Calculated properties

Mo3Al4Zn4O16 [P63mc]
functional: DFT-r2SCAN
volumetric mass density: 5.45 g/cm³
ΔE vs. competing phases: 48 meV/atom
cohesive energy per atom: 5.47 eV atom⁻¹

TeCl4 [P41212]
functional: r2SCAN+rVV10
volumetric mass density: 2.84 g/cm³
ΔE vs. competing phases: 42 meV/atom
cohesive energy per atom: 2.31 eV atom⁻¹
expt.: TeCl4 (C2/c): density 3 g/cm³ (298 K), cohesive energy 2.11 eV per atom (heats of formation)